Computed values

* a-InZnO (In:Zn = 1:3), Zn atom (bonded to 3 O; to 4 O without the defect; 1.89 Å from the defect) at an O vacancy holding one H (charge -1; as H on metal; the missing O was bonded to 1 In and 3 Zn; nearest metals In at 1.5 Å, Zn at 1.8 Å, Zn at 1.9 Å, Zn at 2.2 Å and In at 3.3 Å): HSE06 on r2SCAN geometries (remark: such values missed their lab check; a learned potential made the glass; it may ionize in a larger cell; metals trap two of the electrons, and in HSE06 such forms are almost never as stable as charge +1) ⁶⁷Zn C_Q 17.7 MHz
* a-GaZnO (Ga:Zn = 1:2), Zn atom (bonded to 3 O and 1 H; to 4 O without the defect; 1.75 Å from the defect) at interstitial H (charge -1; as H on metal; nearest metals Zn at 1.6 Å, Zn at 1.8 Å, Ga at 3.2 Å, Ga at 3.4 Å and Zn at 3.5 Å): LAK on r2SCAN geometries (remark: such values missed their lab check; a learned potential made the glass; usually not the lowest form at this charge; includes a lasting rearrangement of the glass) ⁶⁷Zn C_Q 45.2 MHz
* amorphous In-Ga-Zn-O (In:Ga:Zn = 2:1:3), Zn atom (bonded to 4 O; 2.79 Å from the defect) at an O vacancy holding one H (charge -1; as H on metal; the missing O was bonded to 3 In and 1 Zn; nearest metals In at 2.0 Å, Zn at 2.4 Å, In at 2.4 Å, In at 2.5 Å and Zn at 2.9 Å): r2SCAN meta-GGA (remark: such values missed their lab check; a learned potential made the glass; metals trap two of the electrons, and in HSE06 such forms are almost never as stable as charge +1; includes a lasting rearrangement of the glass) ⁶⁷Zn C_Q 23.9 MHz, quadrupolar asymmetry 0.27
* amorphous In-Zn oxide (In:Zn = 2:1), Zn atom (bonded to 5 O; 2.53 Å from the defect) at interstitial H (charge -1; as a hydroxyl; nearest metals In at 2.2 Å, In at 2.5 Å, Zn at 2.5 Å, In at 2.9 Å and Zn at 3.2 Å): r2SCAN meta-GGA (remark: such values missed their lab check; a learned potential made the glass; it may ionize in a larger cell; metals trap two of the electrons, and in HSE06 such forms are almost never as stable as charge +1) ⁶⁷Zn C_Q -17.0 MHz, quadrupolar asymmetry 0.71
* amorphous InGaZnO₄ generated with a cooling rate of 3 K/ps, Zn atom (bonded to 4 O; 3.83 Å from the defect) at an O vacancy (charge +2; the missing O was bonded to 3 Ga; nearest metals Ga at 1.6 Å, Ga at 2.1 Å, Ga at 2.7 Å, Ga at 2.7 Å and In at 3.2 Å): LAK on r2SCAN geometries (remark: such values missed their lab check; a learned potential made the glass; includes a lasting rearrangement of the glass) ⁶⁷Zn C_Q 15.5 MHz
* amorphous Ga-Zn oxide (Ga:Zn = 2:1), Zn atom (bonded to 4 O at 1.90 to 2.04 Å), defect-free, quenched sample 7: LAK on r2SCAN geometries (remark: such values missed their lab check; a learned potential made the glass) ⁶⁷Zn C_Q 25.2 MHz
* amorphous In-Ga-Zn oxide (In:Ga:Zn = 1:1:4), Zn atom (neighbours O at 1.88, 2.01 and 2.02 Å; H at 1.63 Å; nearest metal Zn at 2.72 Å; 1.63 Å from the defect) at an O vacancy with one H 3.4 Å away (charge -1; as H on metal; the missing O was bonded to 1 Ga and 2 Zn; the metals nearest to the vacant site are Zn at 1.6 Å, Zn at 1.7 Å, Zn at 2.1 Å, Zn at 2.2 Å and Zn at 3.3 Å): LAK on r2SCAN geometries (remark: such values missed their lab check; a learned potential made the glass; it may ionize in a larger cell; metals trap two of the electrons, and in HSE06 such forms are almost never as stable as charge +1; includes a lasting rearrangement of the glass) ⁶⁷Zn C_Q 18.2 MHz, quadrupolar asymmetry 0.80
* a-InZnO (In:Zn = 1:2), Zn atom (bonded to 4 O at 1.90 to 2.12 Å), quenched, defect-free, sample ID 7: LAK on r2SCAN geometries (remark: such values missed their lab check; a learned potential made the glass) ⁶⁷Zn C_Q 27.1 MHz
* amorphous In-Ga-Zn-O (In:Ga:Zn = 5:1:6), Zn atom (bonded to 4 O; 3.08 Å from the defect) at an O vacancy holding two H (charge +2; as one H on metal and a hydroxyl; the missing O was bonded to 1 In and 2 Zn; nearest metals Zn at 1.9 Å, Zn at 2.0 Å, In at 2.2 Å, Zn at 2.7 Å and Zn at 3.1 Å): r2SCAN meta-GGA (remark: such values missed their lab check; a learned potential made the glass) ⁶⁷Zn C_Q 22.4 MHz, quadrupolar asymmetry 0.41
* a-GaZnO (Ga:Zn = 1:5), Zn atom (bonded to 4 O; 3.85 Å from the defect) at interstitial H (charge +1; as a hydroxyl; nearest metals Zn at 2.4 Å, Zn at 2.4 Å, Zn at 2.5 Å, Zn at 2.5 Å and Zn at 2.7 Å): r2SCAN meta-GGA (remark: such values missed their lab check; a learned potential made the glass) ⁶⁷Zn C_Q -6.7 MHz, quadrupolar asymmetry 0.81
* amorphous In-Ga-Zn-O (In:Ga:Zn = 1:1:2), Zn atom (bonded to 4 O; 3.89 Å from the defect) at an O vacancy holding one H (charge +1; as H on metal; the missing O was bonded to 1 In and 2 Zn; nearest metals Zn at 1.9 Å, Zn at 1.9 Å, In at 2.8 Å, Ga at 3.2 Å and Ga at 3.4 Å): r2SCAN meta-GGA (remark: such values missed their lab check; a learned potential made the glass) ⁶⁷Zn C_Q 31.1 MHz, quadrupolar asymmetry 0.34
* amorphous In-Zn oxide (In:Zn = 1:1), Zn atom (bonded to 4 O at 1.91 to 2.25 Å), defect-free, quenched sample 5: LAK on r2SCAN geometries (remark: such values missed their lab check; a learned potential made the glass) ⁶⁷Zn C_Q 37.5 MHz
* a-GaZnO (Ga:Zn = 1:1), Zn atom (bonded to 5 O; to 4 O without the defect; 3.72 Å from the defect) at an O vacancy (charge +2; the missing O was bonded to 2 Ga and 1 Zn; nearest metals Zn at 2.1 Å, Ga at 2.1 Å, Ga at 2.5 Å, Ga at 3.1 Å and Ga at 3.7 Å): r2SCAN meta-GGA (remark: such values missed their lab check; a learned potential made the glass; includes a lasting rearrangement of the glass) ⁶⁷Zn C_Q 18.6 MHz, quadrupolar asymmetry 0.37
* amorphous In-Ga-Zn-O (In:Ga:Zn = 2:1:2), Zn atom (bonded to 4 O; 3.88 Å from the defect) at an O vacancy holding one H (charge -1; as H on metal; the missing O was bonded to 3 In and 1 Ga; nearest metals Ga at 1.8 Å, In at 2.2 Å, In at 2.4 Å, In at 2.5 Å and Ga at 3.4 Å): LAK on r2SCAN geometries (remark: such values missed their lab check; a learned potential made the glass; it may ionize in a larger cell; metals trap two of the electrons, and in HSE06 such forms are almost never as stable as charge +1) ⁶⁷Zn C_Q 24.4 MHz
* amorphous In-Ga-Zn oxide (In:Ga:Zn = 1:3:2), Zn atom (bonded to 5 O; to 4 O without the defect; 2.34 Å from the defect) at interstitial H (charge -1; as a hydroxyl; nearest metals Zn at 2.3 Å, Zn at 2.4 Å, Ga at 2.6 Å, In at 2.6 Å and In at 3.0 Å): HSE06 on r2SCAN geometries (remark: such values missed their lab check; a learned potential made the glass; metals trap two of the electrons, and in HSE06 such forms are almost never as stable as charge +1) ⁶⁷Zn C_Q -16.7 MHz
* a-InZnO (In:Zn = 1:5), Zn atom (bonded to 4 O; 3.69 Å from the defect) at an O vacancy holding one H (charge +1; as H on metal; the missing O was bonded to 1 In and 3 Zn; nearest metals Zn at 2.0 Å, Zn at 2.2 Å, In at 2.6 Å, Zn at 2.7 Å and Zn at 3.2 Å): LAK on r2SCAN geometries (remark: such values missed their lab check; a learned potential made the glass) ⁶⁷Zn C_Q 19.9 MHz